Calculated properties

r²SCAN+rVV10 predicts that MgGa2S4 (R-3m) has a mean Bader basin volume (Mg) of 5.4 Å³, a mean Bader basin volume (Ga) of 12.7 Å³ and a mean Bader basin volume (S) of 28.4 Å³. DFT-r2SCAN gives Sr$_2$CaGa$_2$ (R$\bar{3}$m, No. 166) a mean Bader basin volume (Sr) of 22.8 Å³, a mean Bader basin volume (Ca) of 20.4 Å³ and a mean Bader basin volume (Ga) of 43.3 Å³. r²SCAN+rVV10 gives C$_8$H$_7$NO$_4$ (P2$_1$/c, No. 14) a mean Bader basin volume (C) of 9.5 Å³, a mean Bader basin volume (H) of 6.0 Å³, a mean Bader basin volume (O) of 15.9 Å³ and a mean Bader basin volume (N) of 6.8 Å³. r²SCAN+rVV10 predicts that La$_4$SnPS$_2$ (P2/m, No. 10) has a mean Bader basin volume (La) of 23.4 Å³, a mean Bader basin volume (Sn) of 40.1 Å³, a mean Bader basin volume (P) of 33.5 Å³ and a mean Bader basin volume (S) of 30.3 Å³.